Simulation summary

compound	system	theory	distance from the Pt atom to its nearest neighbour, S (charge -1) [Å]	displacement of the Pt atom from the lattice site (charge -1) [Å]	distance from the Pt atom to its nearest neighbour, S (charge -2) [Å]	displacement of the Pt atom from the lattice site (charge -2) [Å]
zinc-blende ZnS	Pt_Zn center	DD-RSH-CAM	2.29	0.72	2.24	1.12